| formula | symmetry | case | method | remark | result |
|---|---|---|---|---|---|
| Cu3Pt | I4/mmm | (100) surface, thickness t = 7.4 Å | HSE06 | - | mean density of states in a window of roughly ±0.2 eV centred on EF 0.193 states/eV per atom |
| α-O2Te | P41212 | substitutional tungsten impurity at the tellurium site (W_{Te}), 1 out of 8 | r²SCAN | doubtful: differences from other cells or methods may come from unequal k-meshes, smearings or other settings | largest single-site spin moment (m_max) 0.999 μ_B |
| Co7Pd4Ni5 | Pmm2 | Fe substituting for Ni (next to 2 Co, 8 Ni and 2 Pd), 20% Fe | r²SCAN | - | mean density of states in a window of roughly ±0.4 eV centred on EF 0.879 states/eV per atom; spin polarization near the Fermi level -69.21 %; net spin magnetic moment per cell 20.59 μ_B; largest single-site spin moment (m_max) 3.090 μ_B |
| Heusler Co2GaMn | Fm-3m | substitutional magnesium impurity at the cobalt site (Mg_{Co}), 1 out of 16 | r²SCAN | - | mean density of states in a window of roughly ±0.4 eV centred on EF 0.683 states/eV per atom; spin polarization near the Fermi level 1.03 %; net spin magnetic moment per cell 37.72 μ_B; largest single-site spin moment (m_max) 3.183 μ_B |
| HfNTi2 | Cmmm | substitutional silicon impurity at the titanium site (Si_{Ti}), 1 out of 18 | r²SCAN | - | substitutional energy 1.79 eV |
| AlAs2B | R3m | - | HSE06 | doubtful: it includes the strain energy of another functional's geometry | enthalpy of formation -0.15 eV/atom |
| ordered Mg0.5Cd0.25Hg0.25Te | Amm2 | substitutional iodine impurity at the tellurium site (I_{Te}) (next to 1 Cd, 1 Hg and 2 Mg), 1 out of 16 | r²SCAN | - | substitutional energy 0.57 eV |
| Hf2S5SeSn | - | neutral vacancy on the hafnium sublattice (V_{Hf}) (next to 6 S) in a sheet, cell size N_atoms = 27 | HSE06 | - | thickness d from the bottommost to the topmost atom 3.825 Å; avg. 1NN radial relaxation around the defect (+ outward, − inward) -0.250 Å; maximum host-atom displacement 0.792 Å |
| Rh2Sn4Zn | R-3m | (10-11) surface, thickness t = 7.4 Å | HSE06 | - | vacuum work function 4.42 eV |
| Pd2Pt9Ru | P4/mmm | substitutional gold impurity at the platinum site (Au_{Pt}) (site 1 of 4), 1 out of 18 | r²SCAN | - | lattice constant a 3.911 Å; cell parameter along the c axis 11.87 Å; doped-site bond distance d_avg, averaged over the 12 nearest neighbours 2.767 Å; ΔV_atom/V_atom 0.538 % |
| ordered Ga0.125Al0.875P0.875As0.125 | Cm | neutral vacancy on the phosphorus sublattice (V_{P}) (site 7 of 7), cell size N_atoms = 32 | HSE06 | - | computed largest spacing between adjacent energy levels near the Fermi level 0.846 eV; computed energy gap between occupied and unoccupied states 0.000 eV |
| YIr4Ga6 | I-42m | (001) surface, 13.8 Å film | r²SCAN+SOC | - | vacuum work function 4.62 eV |
| ordered InP0.5Sb0.5 | P1 | substitutional sulfur impurity at the antimony site (S_{Sb}) (site 2 of 2), 1 out of 9 | r²SCAN+SOC | doubtful: it includes the strain energy of another functional's geometry | substitutional energy -0.36 eV |
| BaCuSi | P213 | neutral copper-on-silicon antisite defect (Cu_{Si}), cell size N_atoms = 24 | r²SCAN+SOC | - | mean density of states in a window of roughly ±0.4 eV centred on EF 0.448 states/eV per atom |
| Sn5Te6 | C2/m | (110) surface, thickness t = 12.4 Å | MACE-MPA-0 (machine-learned potential) | - | E_surf 0.14 J/m^2 |
| Al4PtRh3 | P4/mmm | neutral rhodium-on-aluminum antisite defect (Rh_{Al}) (next to 8 Rh), cell size N_atoms = 32 | r²SCAN+SOC | - | mean density of states in a window of roughly ±0.4 eV centred on EF 0.412 states/eV per atom |